With PBEsol, we obtain for In2AuTi3 (P4/mmm) ((001) biaxial strain, ε = -1.5%) a near-Fermi-level density of states (DOS, window half-width ≈ 0.2 eV) of 0.953 states/eV per atom and an average of the two in-plane principal stresses (tension taken as positive) of -2.352 GPa.
Calculations on Ta5TiGe3 (R3) with r2SCAN yield a near-Fermi-level density of states (DOS, window half-width ≈ 0.2 eV) of 0.418 states/eV per atom.
With r2SCAN, we obtain for Al2GaBP4 (Imm2) a near-Fermi-level density of states (DOS, window half-width ≈ 0.2 eV) of 0.229 states/eV per atom.
With LDA, we obtain for GaNi7As2 (I4/mmm) ((001) biaxial strain, ε = +2%) a near-Fermi-level density of states (DOS, window half-width ≈ 0.2 eV) of 0.580 states/eV per atom.
With LDA, we obtain for BaScB2O6 (R-3) (+1% uniaxial strain along [1-100]) a near-Fermi-level density of states (DOS, window half-width ≈ 0.2 eV) of 0.498 states/eV per atom.
Calculations on CuMo (Pmma) with SCAN yield a near-Fermi-level density of states (DOS, window half-width ≈ 0.2 eV) of 0.665 states/eV per atom and an avg. Fermi velocity vF of 3.992 10⁵ m/s.
Calculations on AlPtZr (P-62m) with LDA (remark: doubtful: the average over energy may be far from the value at the Fermi level itself, and can even change the other way) yield a near-Fermi-level density of states (DOS, window half-width ≈ 0.2 eV) of 0.680 states/eV per atom.
Calculations on CoTi5Si2 (P-4m2) with r2SCAN yield a near-Fermi-level density of states (DOS, window half-width ≈ 0.2 eV) of 1.178 states/eV per atom, an isotropic shear modulus μ (Hill approximation) of 55.99 GPa, an E_Hill of 149.3 GPa, an elastic stiffness constant C11 of 235.3 GPa, an elastic stiffness constant C12 of 112.7 GPa and an elastic stiffness constant C13 of 81.52 GPa.